Q: What does r2SCAN give for BaCa3O4 in No. 221?
A: The computed band gap E_g is 2.76 eV.

Task: estimate the HLE17 result for Ba2Bi2O5 in No. 14.
Answer: energy at which optical absorption first reaches 10 per micrometre 3.589 eV, R(589 nm) 14.78 %, refractive index at a wavelength of 589 nm 2.249, extinction coefficient κ (λ = 589 nm) 0.000, refractive index at a wavelength of 193 nm 1.897 and extinction coefficient κ (λ = 193 nm) 1.285